First-principles data

Within rev-vdW-DF2, AgCu3Ru2S6 (C2/m) is found to have a density of states within about 0.4 eV of the Fermi level of 0.728 states/eV per atom.
Within LDA, Ru2CoNiSi8 (Cm) (-3% uniaxial strain along [001]) is found to have a density of states within about 0.4 eV of the Fermi level of 0.308 states/eV per atom.
Within r²SCAN, ordered WGe$_{0.5}$Si$_{1.5}$ (P2/m) (sheared by +1.12% between the [001] and [010] axes) is found to have a density of states within about 0.4 eV of the Fermi level of 0.124 states/eV per atom, an energy relative to the unstrained cell of 0.933 meV/atom and a shear stress of 1.905 GPa.
Y3Pd4 (R-3) (at 1 GPa) was studied in LDA, where its density of states within about 0.4 eV of the Fermi level equals 0.495 states/eV per atom.